1. the gas-phase dissociative ionization e⁻ + Pd(PMe3) → Pd + PMe3⁺ + 2 e⁻: r2SCAN-D4//ωB97X-D3(BJ) (remark: not checked against measurements) thermochemical threshold energy at 0 K 9.99 eV
2. the gas-phase dissociative electron attachment e⁻ + AsOI2 → AsOI + I⁻: r2SCAN-D4//ωB97X-D3(BJ) (remark: not checked against measurements) thermochemical threshold energy at 0 K -2.34 eV
3. LuPdSn (P-62m), r2SCAN structure: r2SCAN + Boltzmann transport with a constant relaxation time (remark: this method missed its lab check on Hall coefficients for a constant mean free path; so anisotropic that a polycrystal's value can lie far from the mean) ordinary weak-field Hall coefficient at 295 K (negative if electron-like) (field along a) 1.84 ×10⁻¹⁰ m³/C, ordinary weak-field Hall coefficient at 295 K (negative if electron-like) (field along c) 31.7 ×10⁻¹⁰ m³/C, ordinary weak-field Hall coefficient at 295 K (negative if electron-like) (averaged over directions) 11.8 ×10⁻¹⁰ m³/C
4. methylated a-SiO2 (SiOCH model) with 2.8 Si-CH3 and 1.4 OH per nm², reaction OH* + BuPO3H2 → O2P(OH)Bu* + H2O (BuPO3H2 = butylphosphonic acid), 1.45 nm² cell: r2SCAN+rVV10 (remark: this method missed its lab check on barriers; one patch of a glass that a learned potential made; the slab may have a lower form) activation barrier (from the adsorbed state) 0.79 eV, transition-state energy (relative to the separated reactants) -0.51 eV